r²SCAN run on ScOF (Pnma) finished: energy above hull = 38 meV/atom, cohesive energy = 6.62 eV/atom, density = 3.98 g/cm³